First-principles data

When acetic acid adsorbed on TiN(111), with a full layer of NH in the places of the next N (molecular adsorption, coverage 1.08 nm⁻²) is calculated with r2SCAN+rVV10 (remark: not checked against measurements; an idealized termination), the adsorption energy (negative if bound) is -0.57 eV.
We ran RPA+rSE@PBEsol//r2SCAN+rVV10 on NH3 on 1 ML OH-capped Si(111) (one OH atop each top Si) (molecular adsorption, coverage 0.87 nm⁻²) (remark: not checked against measurements; an idealized termination) and found that its adsorption energy (negative if bound) is -0.73 eV.
We ran r2SCAN+rVV10//rev-vdW-DF2 on Ta(CH3)3Cl2 adsorbed on Al-terminated Al3Ta(110) (remark: the same calculation in rev-vdW-DF2 missed its lab check; an adsorbed state has a lower form, perhaps behind a barrier) and found that its adsorption energy (negative if bound) is -0.56 eV and its formation energy (against Ta(s), CH4(g), HCl(g) and H2(g)) is 0.22 eV.
When SiBr2I2 on the Si-terminated (111) surface of C54-phase TiSi2 is calculated with r2SCAN+rVV10//rev-vdW-DF2 (remark: the same calculation in rev-vdW-DF2 missed its lab check), the adsorption energy (negative if bound) is -0.64 eV and the formation energy (against HBr(g), SiH4(g), HI(g) and H2(g)) is -3.57 eV.
We ran HSE06-D3//r2SCAN+rVV10 on SiMe4 adsorbed on bare Ge(100), with buckled dimers (p(2×2)) (coverage 0.78 per nm², intact) (remark: the same calculation in r2SCAN+rVV10 missed its lab check) and found that its adsorption energy (negative if bound) is -0.64 eV.
We ran ωB97M-V//r2SCAN+rVV10 on O on the clean (-111) surface of monoclinic HfO2 (coverage of 0.76 nm⁻²) (remark: not checked against measurements) and found that its adsorption energy (negative if bound) is -2.55 eV and its adsorption energy (against half a free O2 molecule) is 0.12 eV.
When N2H4 adsorbate on a clean CoSi2(111) substrate ending in a Si/Co/Si trilayer (molecular adsorption, coverage 0.91 nm⁻²) is calculated with rev-vdW-DF2 (remark: not checked against measurements), the adsorption energy (negative if bound) is -1.28 eV.
When SiHCl3 on clean β-Ga2O3(010) (molecular adsorption, coverage 0.73 nm⁻²) is calculated with rev-vdW-DF2//r2SCAN+rVV10 (remark: not checked against measurements; the surface is metastable, as it has a lower form; at best metastable, as a reacted form is lower in r2SCAN+rVV10), the adsorption energy (negative if bound) is -1.61 eV.
When PhEt adsorbed on hydroxylated α-Al2O3(0001), with 15.3 bridging OH per nm² (molecular adsorption, coverage 0.73 nm⁻²) is calculated with rev-vdW-DF2//r2SCAN+rVV10 (remark: not checked against measurements), the adsorption energy (negative if bound) is -0.58 eV.
We ran r2SCAN+rVV10//rev-vdW-DF2 on CH3F on CsCl-structured RuSi(110), mixed Ru/Si termination (remark: the same calculation in rev-vdW-DF2 missed its lab check) and found that its adsorption energy (negative if bound) is -0.31 eV and its formation energy (against CH4(g), HF(g) and H2(g)) is 0.89 eV.
We ran RPBE//rev-vdW-DF2 on the Al(N(CH3)2)2(Me-amd) adsorbate on the (Al,Co)-terminated CoAl(110) slab (Me-amd: N,N'-dimethylacetamidinate) (remark: the same calculation in rev-vdW-DF2 missed its lab check) and found that its adsorption energy (negative if bound) is 0.31 eV and its formation energy (against Al(s), CH4(g), NH3(g) and H2(g)) is 9.03 eV.
When AlBr adsorbed on the (110) facet of Al3Ti with Al as the terminating layer is calculated with RPBE//rev-vdW-DF2 (remark: the same calculation in rev-vdW-DF2 missed its lab check), the adsorption energy (negative if bound) is -1.79 eV and the formation energy (against Al(s), HBr(g) and H2(g)) is -1.48 eV.
When thiophene adsorbed on amorphous Si2N2O with 1.7 NH2, 3.4 OH and 3.4 NH per nm² (molecular adsorption, coverage 0.85 nm⁻²) is calculated with RPBE-D3//r2SCAN+rVV10 (remark: not checked against measurements; one small patch, and a learned potential made the glass; the surface is metastable, as it has a lower form), the adsorption energy (negative if bound) is -0.53 eV.
When thiophene adsorbed on bare Ru(0001) (molecular adsorption, coverage 0.99 nm⁻²) is calculated with r2SCAN+rVV10 (remark: this method missed its lab check; at best metastable, as a reacted form is lower in r2SCAN+rVV10), the adsorption energy (negative if bound) is -2.95 eV.
We ran HSE06-D3//r2SCAN+rVV10 on InCl3 on fluorinated bixbyite In2O3(111) (10.1 F/nm²) (molecular adsorption, coverage 0.56 nm⁻²) (remark: not checked against measurements; one of several forms of this termination; counts from the monomer, though the vapour can be largely dimers; a bond of the surface opens) and found that its adsorption energy (negative if bound) is -2.43 eV.
When Ta(NMe2)5 adsorbed on Ir(111), with a quarter layer of O in fcc hollows (2×2) (molecular adsorption, coverage 0.98 nm⁻²) is calculated with rev-vdW-DF2 (remark: not checked against measurements; at best metastable, as a reacted form is lower in r2SCAN+rVV10), the adsorption energy (negative if bound) is -1.77 eV.